## SnS2, 2D slab, +1.6% uniaxial strain along a shortest lattice vector
PBE results
CBM depth below vacuum: 5.4 eV